{"formula": "NaCaIrH6", "sg": "P4/nmm", "case": "-0.8% biaxial strain in the (001) plane", "xc": "HSE06", "lattice parameter along the a axis [Å]": 5.103, "length of lattice vector c [Å]": 7.273, "calculated density [g/cm3]": 4.583, "average nearest-neighbor distance [Å]": 1.862, "shortest Ca–X distance (X in the first shell) [Å]": 2.516, "distance from Ca to its farthest first-shell neighbor [Å]": 2.551}
{"formula": "MnSrP", "sg": "P4/nmm", "case": "at a pressure of 1.5 GPa", "xc": "PBEsol", "lattice parameter along the a axis [Å]": 3.728, "length of lattice vector c [Å]": 8.962, "calculated density [g/cm3]": 4.627, "average nearest-neighbor distance [Å]": 2.518, "shortest Sr–X distance (X in the first shell) [Å]": 3.023, "distance from Sr to its farthest first-shell neighbor [Å]": 3.336}
{"formula": "Hf3S2SeTe3", "sg": "R3", "xc": "r²SCAN+D3(BJ)", "lattice parameter along the a axis [Å]": 6.602, "length of lattice vector c [Å]": 19.28, "calculated density [g/cm3]": 7.266, "average nearest-neighbor distance [Å]": 2.660}
{"formula": "CuVTe2", "sg": "P2_1/m", "case": "ferromagnetic alignment", "xc": "PBEsol", "lattice parameter along the a axis [Å]": 6.635, "length of lattice vector b [Å]": 3.975, "length of lattice vector c [Å]": 6.925, "calculated density [g/cm3]": 7.072, "average nearest-neighbor distance [Å]": 2.592}
{"formula": "Zn6MgS6Se", "sg": "R3m", "case": "+1% (0001) biaxial strain", "xc": "r2SCAN", "lattice parameter along the a axis [Å]": 3.901, "length of lattice vector c [Å]": 65.92, "calculated density [g/cm3]": 3.945, "average nearest-neighbor distance [Å]": 2.352, "shortest S–X distance (X in the first shell) [Å]": 2.330, "distance from S to its farthest first-shell neighbor [Å]": 2.451}
{"formula": "Hf4Si2CN", "sg": "P-3m1", "xc": "r2SCAN", "lattice parameter along the a axis [Å]": 3.238, "length of lattice vector c [Å]": 13.31, "calculated density [g/cm3]": 10.94, "average nearest-neighbor distance [Å]": 2.389}
{"formula": "Al4Mg4CaSrN8", "sg": "P1", "case": "+0.75% (001) biaxial strain", "xc": "HSE06", "lattice parameter along the a axis [Å]": 6.028, "length of lattice vector b [Å]": 6.038, "length of lattice vector c [Å]": 6.554, "calculated density [g/cm3]": 3.355, "average nearest-neighbor distance [Å]": 2.004, "shortest Sr–X distance (X in the first shell) [Å]": 2.663}
{"formula": "Ag2ScNaCl6", "sg": "R3", "case": "at a pressure of 6 GPa", "xc": "PBEsol", "lattice parameter along the a axis [Å]": 6.503, "length of lattice vector c [Å]": 16.73, "calculated density [g/cm3]": 4.035, "average nearest-neighbor distance [Å]": 2.459}